1. Mg2HgZn2Te5 (R3m), at 1 GPa: LDA volume 30.6 Å^3/atom
2. zirconium gallium phosphide Zr₆Ga₂P (P6̄2m): GGA-PBEsol volume 19.4 Å^3/atom
3. Rb2CuAuC4 (Pmmm), at 0.5 GPa: HSE volume 26.1 Å^3/atom
4. scandium tantalum oxide Sc₃TaO (Pm3̄m): MACE-MPA-0 (machine-learned potential) volume 17.2 Å^3/atom